DFT results

formula & space group & case & method & elastic strain energy [meV/atom] & uniaxial normal stress (compression negative) [GPa] \\
\hline
InAl5N4As2 & #8 & +1.2% uniaxial strain along [001] & PET-MAD-S 1.6 (machine-learned potential) & 0.941 & 1.716 \\